Compound  Symmetry  Theory  Density [g/cm³]  Cohesive energy [eV/atom]
gold bromide (AuBr3)  P21/c  r²SCAN+rVV10  6.02  2.23